[DFT-r2SCAN] rhombohedral Pt5Pd3 (#166), neutral vacancy on the Pd sublattice (VPd), in the palladium-rich limit, using a cell of 32 atoms: ΔEf = 0.81 eV